DFT results

| formula | case | method | remark | result |
|---|---|---|---|---|
| otherwise H-covered diamond(111) | reaction CH3* → CH2* + H* (decomposition of an adsorbed fragment; the group's H moves to a surface C atom that is two bonds from its site) at two neighbouring top atoms (C-CH3 and bare C), 0.88 nm² cell | HSE06-D3(BJ)//r2SCAN+rVV10 | not checked against measurements | reaction energy 0.04 eV |
| reaction Si(CH3)2(N(C(CH3)(NCH3))(CH3))* → Me-amd* + Si(CH3)2* on Cu(111) | Me-amd: N,N'-dimethylacetamidinate | optB88-vdW//rev-vdW-DF2 | not checked against measurements | reaction energy (each species adsorbed separately) 0.62 eV |
| dissociation step *Al(CH3)2 → *Al(CH3) + *CH3 on the (110) facet of NiAl terminated by both Al and Ni | - | optB88-vdW//rev-vdW-DF2 | this method puts whole depositions too far uphill | reaction energy (each species adsorbed separately) 0.37 eV |
| elementary step CH3C(CH2)NH2* → CH2C(CH2)NH2* + H* on β-Mo2N(001) (Mo/N termination) | - | optB88-vdW//rev-vdW-DF2 | not checked against measurements; the program warned about an electronic state | reaction energy (each species adsorbed separately) -0.33 eV |
| 2×1-reconstructed Si(001) with a single atomic layer of Ge at the surface, otherwise H-saturated | reaction Cl* + H* → HCl(g) (recombinative desorption; both atoms leave one Ge atom) with both atoms from the first of two neighbouring top atoms that aren't dimerised (GeH-Cl and GeH-H), 2.36 nm² cell | ωB97M-V//r2SCAN+rVV10 | not checked against measurements | reaction energy (to the separated products) 1.58 eV; reaction energy (to the adsorbed products, before desorption) 1.42 eV; desorption energy of the gaseous product 0.16 eV |
| BHCl2* → BHCl* + Cl* on Ru(0001) | - | RPBE//rev-vdW-DF2 | not checked against measurements | reaction energy (each species adsorbed separately) -0.70 eV |
| MoO(OH)Br2* → MoO2Br2* + H* on Mo(321) | - | rev-vdW-DF2 | this method puts whole depositions too far uphill | reaction energy (each species adsorbed separately) -1.05 eV |
| (2×1)-reconstructed Si(100) carrying one Br on every dimer atom | etch step (*Si)2(*SiBr)SiBr + Br2(g) → (*Si)2SiBr2 + *SiBr2 (Br2 breaking the Si-Si dimer bond), 1.18 nm² cell | RPBE//r2SCAN+rVV10 | not checked against measurements; a ligand bridges two atoms, which the equation doesn't show | reaction energy (from the separated reactants to the product) 1.81 eV |
| surface reaction SiClCH3(a) → CH3(a) + SiCl(a) over Si-terminated PtSi(011) (axes b < a < c) | - | RPBE//rev-vdW-DF2 | not checked against measurements | reaction energy (each species adsorbed separately) -0.54 eV |
| a-SiO2 slab with 4.1 surface OH per nm² | reaction O-H* + Ru(cymene)(chd) → O-Ru(cymene)(chd·H)* (Ru(cymene)(chd) = (1,3-cyclohexadiene)(p-cymene)ruthenium) at a full inhibitor layer of acetic acid (bound by AcOH + OH* → C2H3O2* + H2O; 3.4 per nm²), 1.45 nm² cell | optB88-vdW//r2SCAN+rVV10 | not checked against measurements; a spectator ligand has slipped on or left its metal; one patch of a glass that a learned potential made; the slab has a lower form | reaction energy (from the separated reactants to the adsorbed products) 0.58 eV |
| CoH(PF3)* → Co(PF3)* + H* on Co(0001) | - | RPBE//rev-vdW-DF2 | this method puts whole depositions too far uphill; a ligand is bound by another atom than usual; a bond is so stretched that an adsorbate may be little more than its pieces | reaction energy (each species adsorbed separately) -0.16 eV |
| the reaction SiH4* → SiH3* + H* on Co/Si-terminated CoSi(100) | - | RPBE//rev-vdW-DF2 | not checked against measurements | reaction energy (each species adsorbed separately) -0.25 eV |